alpha-quartz silicon(IV) oxide, B–C complex (B_Si–C_Si), charge 0, C1 symmetry, local vibrational mode: the 3rd highest of 6 by r2SCAN meta-GGA (remark: its lab check passed, but had no case like this) -> isotope shift of the harmonic wavenumber (¹⁰B in place of ¹¹B at the defect's B) 34.8 cm-1
beta-trisilicon tetranitride, Hf–Mg complex (Hf_Si–Mg_Si), charge -2, C1 but nearly Cs symmetry, local vibrational mode: the 3rd highest of 4, mostly of atoms other than the defect's Mg by r2SCAN meta-GGA (remark: may lie within the host's longitudinal optical band) -> isotope shift of the harmonic wavenumber (¹⁵N in place of ¹⁴N at an N 1.93 Å from the defect's Mg) -24.1 cm-1
4H-carborundum [P63mc], Cl–N complex (Cl_C–N_i), 4H polytype, charge 0, Cs symmetry, local vibrational mode: the only one found about its light atoms by r2SCAN meta-GGA -> isotope shift of the harmonic wavenumber (¹⁵N in place of ¹⁴N at the defect's N) -28.0 cm-1
monoclinic hafnium(IV) oxide, Si–Cu complex (Si_Hf–Cu_i), charge -1, C1 symmetry, local vibrational mode: the highest of 2, mainly a stretch of O-Si by r2SCAN meta-GGA (remark: its lab check passed, but had no case like this; may lie within the host's longitudinal optical band) -> isotope shift of the harmonic wavenumber (³⁰Si in place of ²⁸Si at the defect's Si) -4.8 cm-1
wurtzite GaN [P63mc], Fe on Ga's site next to Si on Ga's site, charge +1, C1 symmetry, local vibrational mode: the 3rd highest of 7 by r2SCAN meta-GGA (remark: may lie within the host's longitudinal optical band) -> isotope shift of the harmonic wavenumber (³⁰Si in place of ²⁸Si at the defect's Si) -3.1 cm-1